Simulation summary

Sn3Rb2CsBr9 (P-3m1); PBE (remark: doubtful: the cell and its end members may not have kept one structure); energy of mixing from CsSnBr3 and RbSnBr3 in the Pm-3m structure: -0.341 meV/atom